Simulation summary

## Hg2Mg3SeTe4 [R3m], +2% isotropic strain within the (0001) plane
r2SCAN results
electron effective mass: 0.08 mₑ

## Br4KSb [C2/m]
r2SCAN results
remark: doubtful
electron effective mass: 0.69 mₑ

## defect chalcopyrite HgIn2Te4 [I-4]
PBEsol results
electron effective mass: 0.05 mₑ

## Ba5OP2Se [P4/mmm]
LDA results
electron effective mass: 0.28 mₑ

## As3In4K4P [P1]
PBEsol results
electron effective mass: 0.17 mₑ

## C5H4O3 [P2_1/c], external pressure of 6 GPa
r²SCAN+D4 results
electron effective mass: 2.25 mₑ

## AgAsNa2S4 [I-4]
r2SCAN results
electron effective mass: 1.15 mₑ

## NiTa2Cl12 [P-1], -2.4% uniaxial strain along [100]
rVV10 results
remark: doubtful
electron effective mass: 4.05 mₑ

## C12H10Cl2HgN2O4 [P-1], external pressure of 1 GPa
r²SCAN+D3(BJ) results
remark: doubtful
electron effective mass: 3.80 mₑ

## C10H4Br4N2 [Cc], external pressure of 2 GPa
r²SCAN+D3(BJ)-ATM results
electron effective mass: 2.57 mₑ

## HgIn4P4Se [R3m], keeping the HgIn4P4S lattice
EV93 results
electron effective mass: 0.09 mₑ

## Mg3PbSeTe3 [Pmm2]
HLE17 results
electron effective mass: 0.72 mₑ